Calculated properties

shcherbinaite (vanadia), +1.5% (100) biaxial strain by DFT (r2SCAN) => CBM effective mass 2.84 m_e
CdInAlO4 (R3m), +1.6% biaxial strain in the (11-20) plane by revPBE+D3 => CBM effective mass 0.22 m_e
KAgH2O2 (No. 6) by PBE+D3(BJ) (remark: doubtful: it relaxed to a cell whose proportions differ from the given one's by over 8%) => CBM effective mass 0.46 m_e
InGaAl2N4 (Pm), +2% biaxial strain in the (001) plane by GLLB-SC => CBM effective mass 0.22 m_e
cubic barium zirconium oxide by DFT (r2SCAN) => CBM effective mass 0.51 m_e
Al4PAs3 (I-42m) by DFT (PBE) => CBM effective mass 0.31 m_e
MgScGaO4 (No. 160), +0.8% (0001) biaxial strain by DFT (LDA) => CBM effective mass 0.41 m_e
cubic perovskite SnTiO3 by mBJ (remark: doubtful) => CBM effective mass 0.83 m_e
BaSi6N8 (Imm2), +3.6% shear strain between [001] and [010] by DFT (PBEsol) => CBM effective mass 1.05 m_e
Hf2SiN4 (No. 122), -2.4% (001) biaxial strain by DFT (PBE) => CBM effective mass 0.50 m_e
In2AlGaSe6 (No. 1) by DFT (PBEsol) => CBM effective mass 0.14 m_e
NaAgCl2 (No. 123) by DFT (PBE) => CBM effective mass 0.31 m_e
caesium silver antimony chloride double perovskite, applied [110]–[001] shear of +1.8% by DFT (PBEsol) (remark: doubtful) => CBM effective mass 0.35 m_e
WMo3S8 (No. 25) by vdW-DF-C09 (remark: doubtful) => CBM effective mass 0.70 m_e
GeSnO2 (P4mm) by r2SCAN+rVV10 => CBM effective mass 0.28 m_e
BaFCl (No. 129), +2.25% biaxial strain in (001), no Poisson relaxation by DFT (PBEsol) => CBM effective mass 0.56 m_e
MgVAsO6 (No. 8), under an applied pressure of 3 GPa by DFT (r2SCAN) (remark: doubtful) => CBM effective mass 2.86 m_e
MgZnO2 (No. 156), -2% (10-10) biaxial strain by PBE+D3 => CBM effective mass 0.25 m_e
BrF3 (Cmc21) by DFT (LDA) => CBM effective mass 1.36 m_e
Cu2Cd3Sn3O8 (No. 5) by DFT (PBEsol) => CBM effective mass 0.53 m_e
GaAl4P5 (No. 44) by PBE+D2 (remark: doubtful) => CBM effective mass 0.34 m_e
RbLaAu4O8 (I-4), -1.2% biaxial strain in the (001) plane by DFT (PBEsol) (remark: doubtful: the k-points may have missed a band edge, or a crossing of bands) => CBM effective mass 1.22 m_e
In5Ga3Se5S3 (No. 6) by PBE+D3 => CBM effective mass 0.09 m_e
SrSeS (No. 9) by DFT (r2SCAN) (remark: doubtful) => CBM effective mass 0.28 m_e